Calculated properties

compound  symmetry  functional  result
PaGeO4Br  C2/m  r2SCAN  average Bader charge of Pa 3.00 e; average Bader charge of Ge 2.52 e; average Bader charge of O -1.24 e; average Bader charge of Br -0.57 e
LuPd2Si2  I4/mmm  r2SCAN  average Bader charge of Lu 1.75 e; average Bader charge of Pd -0.85 e; average Bader charge of Si -0.02 e
Ba8Pd5Au  I-4  r2SCAN  average Bader charge of Ba 1.11 e; average Bader charge of Pd -1.51 e; average Bader charge of Au -1.38 e
Ac2OTe2  Ibam  r2SCAN+rVV10  average Bader charge of Ac 2.04 e; average Bader charge of O -1.46 e; average Bader charge of Te -1.31 e